First-principles data

| crystal | system | theory | remark | ratio of free-carrier concentration in the host bands to dopant concentration |
|---|---|---|---|---|
| heavily oxygen-doped AlAs (F-43m, 1.4×10²¹ dopant atoms/cm³ on 6.25% of the arsenic sites) | periodically repeated neutral impurity with 3m point symmetry, at the pure host's r2SCAN lattice constants, SOC not included | HSE06 on r2SCAN geometries | not checked against measurements; one dopant per cell can't show mixed charge states | 0.00 |
| titanium-doped 4H-SiC (P6_3mc) containing 3.0×10²¹ cm⁻³ of substitutional Ti_Si (6.25% of that sublattice) | periodically repeated neutral dopants, k site coordinated by 4 C, r2SCAN lattice constants of the pristine host, site symmetry 3m, no SOC | r2SCAN | not checked against measurements; another form is close in energy, and other methods may prefer it | 0.00 |